Simulation summary

Formula, Symmetry, System, Functional, Remark, Volume [Å^3/atom]
TiTa2NiSi4, "Pmm2, orthorhombic", at 1.5 GPa, r2SCAN, doubtful: it relaxed to a cell whose proportions differ from the given one's by over 8%, 14.3
V5CoSi2, "P-4m2, tetragonal", under uniaxial strain of +2.4% in the [110] direction, r2SCAN, -, 12.5